## Al(dmap)(CH3)2 adsorbed on Al-terminated Ni2Al3(10-11), dmap: 1-dimethylamino-2-propoxide
detailed balance with unit sticking on optB88-vdW//rev-vdW-DF2 results
remark: the same calculation in rev-vdW-DF2 missed its lab check on binding energies
log10(k_des/s⁻¹) at 200 °C: 1.1
log10(k_des/s⁻¹) at 300 °C: 4.1
log10(k_des/s⁻¹) at 400 °C: 6.1

## dmbd adsorbed on Al/Ru-terminated RuAl(110), dmbd: 2,3-dimethylbutadiene
detailed balance with unit sticking on RPBE//rev-vdW-DF2 results
remark: the same calculation in rev-vdW-DF2 missed its lab check on binding energies
log10(k_des/s⁻¹) at 200 °C: 10.7
log10(k_des/s⁻¹) at 300 °C: 12.0
log10(k_des/s⁻¹) at 400 °C: 12.9

## vtms adsorbed on Al/Cu-terminated η2-CuAl(001) (axes b < c < a), vtms: vinyltrimethylsilane, SiC5H12
detailed balance with unit sticking on optB88-vdW//rev-vdW-DF2 results
remark: the same calculation in rev-vdW-DF2 missed its lab check on binding energies
log10(k_des/s⁻¹) at 200 °C: -0.9
log10(k_des/s⁻¹) at 300 °C: 2.4
log10(k_des/s⁻¹) at 400 °C: 4.7

## Al(CH3)2Cl adsorbed on Rh(100)
detailed balance with unit sticking on optB88-vdW//rev-vdW-DF2 results
remark: the same calculation in rev-vdW-DF2 missed its lab check on binding energies; some starts fell apart, so it may be short-lived
log10(k_des/s⁻¹) at 200 °C: -4.3
log10(k_des/s⁻¹) at 300 °C: -0.4
log10(k_des/s⁻¹) at 400 °C: 2.3

## AlCl2F/NiAl(100) (Al-terminated)
detailed balance with unit sticking on optB88-vdW//rev-vdW-DF2 results
remark: the same calculation in rev-vdW-DF2 missed its lab check on binding energies
log10(k_des/s⁻¹) at 200 °C: -12.3
log10(k_des/s⁻¹) at 300 °C: -7.3
log10(k_des/s⁻¹) at 400 °C: -3.7

## PF3/Mo5Si3(110) (Si-terminated)
detailed balance with unit sticking on rev-vdW-DF2 results
remark: this method missed its lab check on binding energies
log10(k_des/s⁻¹) at 200 °C: 4.4
log10(k_des/s⁻¹) at 300 °C: 6.5
log10(k_des/s⁻¹) at 400 °C: 7.9

## Al(C2H5)2(hfac) adsorbed on Al/Cu-terminated θ-CuAl2(101), hfac: hexafluoroacetylacetonate
detailed balance with unit sticking on rev-vdW-DF2 results
remark: this method missed its lab check on binding energies
log10(k_des/s⁻¹) at 200 °C: 1.0
log10(k_des/s⁻¹) at 300 °C: 4.4
log10(k_des/s⁻¹) at 400 °C: 6.7